Calculated properties

the reaction Mo(NH)(CO)4* → Mo(NH)(CO)3* + CO* on Mo/N-terminated β-Mo2N(001); harmonic transition-state theory on optB88-vdW//rev-vdW-DF2 (remark: the same calculation in rev-vdW-DF2 missed its lab check on barriers; an earlier saddle may be higher); log10 of the forward rate constant in s⁻¹ (200 °C): 11.3; log10 of the forward rate constant in s⁻¹ (300 °C): 11.4; log10 of the forward rate constant in s⁻¹ (400 °C): 11.6; log10 of the backward rate constant in s⁻¹ (300 °C, per site at unit coverages): 8.3
BN in F-43m, Ni on B's site, charge -1, spin 1, about Cs symmetry, nucleus: B with 4 N at 1.50 to 1.59 Å, 2.54 Å from the atom with the most spin, mean of 2 alike; DD-PBE0 on HSE06 geometries; isotropic ¹¹B hyperfine coupling a: 3.06 MHz; axial ¹¹B hyperfine coupling b (A∥ = a + 2b): 1.25 MHz; quadrupole coupling eQVzz/h of ¹¹B: -0.60 MHz; net spin on the atom (in its Voronoi cell): 0.007 electrons
clean tantalum (110) surface, ordered monolayer of the phosphonic acid C6H7O3P (R-PO(OH)2 → RPO3H* + ½ H2, R = phenyl); BEEF-vdW on rev-vdW-DF2 geometries (remark: not checked against measurements; a small difference, which magnifies errors; at one density or more, a proton has passed between the heads, so the equation gives their average form; at one density or more, a ring has leant over, and binds through its carbons); reaction energy per added molecule (on going from 4.35 to 5.21 per nm², negative if favourable): -0.7 eV
the aqueous cleavage of the Si-O bond of Si(OH)3-OZr(OH)3 (a cluster model of a silicate of Zr) by water (helped by H3PO4), 3 further explicit waters, etchant at 1 mol/L, associative path; r²SCAN-D4/SMD//B3LYP-D4 (remark: this method missed its lab check; includes the metal's uptake of water; the metal may hold too few waters; forms with a further bridge, which can be much lower, were left out); Gibbs energy of the third transition state relative to the separated reactants (Si-O breaks, 25 °C): 9.4 kJ/mol
non-crystalline In–Ga–Zn oxide with [In]:[Ga]:[Zn] = 1:1:2, O atom (bonded to 1 In, 1 Ga and 1 Zn; to 1 In, 1 Ga and 2 Zn without the defect; 3.27 Å from the defect) at an O vacancy holding one H (charge +1; as H on metal; the missing O was bonded to 1 In, 1 Ga and 2 Zn; nearest metals Ga at 1.8 Å, Zn at 2.2 Å, In at 2.5 Å, Zn at 2.9 Å and Ga at 3.2 Å); HSE06 on r²SCAN geometries (remark: such values missed their lab check; a learned potential made the glass); quadrupole coupling C_Q of ¹⁷O: 5.65 MHz
quartz (silicon(IV) oxide) in P3$_2$21, #154, substitutional C impurity at the Si site next to a substitutional Zr impurity at the Si site (CSi–ZrSi), charge -1, spin 1/2, about C1 symmetry, nucleus: Si with 4 O at 1.61 to 1.63 Å, 2.57 Å from the atom with the most spin; HSE06 hybrid DFT (remark: a lower, rearranged state exists); net spin on the atom (in its Voronoi cell): 0.001 electrons; net s spin on the atom (in its PAW sphere): 0.001 electrons; net p spin on the atom (in its PAW sphere): 0.001 electrons; net d spin on the atom (in its PAW sphere): 0.001 electrons
Ge in P63/mmc, hexagonal-diamond structure, in tension along [0001], other stresses relaxed; r2SCAN meta-GGA; volume change (at 1% tensile strain): 0.8 %; volume change (at 2.5% tensile strain): 2.0 %; volume change (at 5% tensile strain): 4.1 %; volume change (at 7.5% tensile strain): 6.2 %; volume change (at 10% tensile strain): 8.5 %; volume change (at 12.5% tensile strain): 10.6 %
amorphous In-Zn mixed oxide with a molar In-to-Zn ratio of 1:2, O atom (bonded to 1 In and 3 Zn; 3.00 Å from the defect) at an O vacancy holding two H (charge +2; as one H on metal and a hydroxyl; the missing O was bonded to 1 In and 3 Zn; nearest metals Zn at 1.9 Å, Zn at 2.0 Å, In at 2.2 Å, Zn at 2.2 Å and Zn at 2.8 Å); r2SCAN meta-GGA (remark: not checked against measurements; a learned potential made the glass; without the cell's charged background, about 0.2 eV higher per unit of positive charge; with the core hole its sign may differ); initial-state O 1s binding-energy shift (relative to its element's mean in the defect-free film): -0.05 eV; initial-state O 1s binding-energy shift (relative to the same atom without the defect): -0.13 eV
a 4-atom Ru cluster on bare monoclinic WO3(001), lowest heaped or upright form; r²SCAN+rVV10; shortest Ru-Ru distance within the cluster: 2.26 Å; shortest distance to a surface O atom: 2.05 Å; net Bader charge on the cluster: 1.56 e; net Hirshfeld spin moment on the cluster: 2.1 μB; adhesion energy against the free cluster frozen in this shape (positive if bound): 6.62 eV
distorted cubic TaN(100) without adsorbates, surface Ta atom (bonded to 5 N, and to N of the adsorbate; 0.5 Å below the adsorbate-free surface's top heavy atom; one of 3 alike) beside intact adsorbed ZrCp(NMe2)3, coverage 0.65 per nm²; r²SCAN on r²SCAN+rVV10 geometries (remark: the thin slab distorts; the surface is metastable, as it has a lower form); Bader charge of Ta (ground state): 1.86 e; Bader charge of Ta (with the core hole, counting its charge): 1.34 e; range of the initial-state Ta 4f7/2 shifts over the like atoms (highest less lowest): 0.17 eV
Sr adatom on free-standing single-layer 1H-MoS$_2$ with a 21.8° tilt boundary of 5- and 7-fold rings containing S-S bonds; RPBE on r²SCAN+rVV10 geometries (remark: the same calculation in r2SCAN+rVV10 missed its lab check); binding energy (at its deepest site, against the free atom, positive if bound): 3.07 eV; energy relative to the free atom (at the transition state for passing through): 1.84 eV; energy relative to an adatom on the pristine sheet (at its deepest site): -2.37 eV; energy relative to an adatom on the pristine sheet (at the transition state for passing through): 2.54 eV
diamond cubic elemental silicon, substitutional Bi next to substitutional Se (BiSi–SeSi), charge 0, spin 1/2, about C3v symmetry, nucleus: Si with 3 Si at 2.33 to 2.34 Å and 1 Se at 2.44 Å, with the most spin, mean of 3 alike; DD-PBE0 on HSE06 geometries (remark: probably depends on the cell's size; the isotropic part lacks core polarization); isotropic ²⁹Si hyperfine coupling a: -16.0 MHz; axial ²⁹Si hyperfine coupling b (A∥ = a + 2b): -10.9 MHz